1. BaNdInO4 in P21/c: DD-r2SCANH (remark: 4f levels left out) computed E_gap 5.21 eV
2. BaCu3O4 in Cmmm: HSE06, on the structure from r2SCAN+U, of the electrons alone, at long wavelengths refractive index 2.067, birefringence 0.480
3. TiMoS3 in P21/m: r2SCAN modulus of rigidity (G) 63 GPa, modulus of elasticity 156 GPa
4. Li2HfMoO6 in R3: r2SCAN bulk modulus K 116 GPa